compound  functional  TS Al···I distance (bond cleavage) [Å]  ν‡ (magnitude of the imaginary frequency, fixed slab) [cm^-1]  q_ads(TS), net Bader charge [e]  ZPE difference between transition state and initial state [eV]
reaction AlF₂I* → AlF₂* + I* on Al-terminated D023-ZrAl₃(110)  rev-vdW-DF2  2.90  3  -1.17  -0.01
reaction Al(N(CH3)2)I2* → Al(N(CH3)2)I* + I* on Al/Cu-terminated θ-CuAl2(101)  rev-vdW-DF2  3.47  34  -0.38  -0.02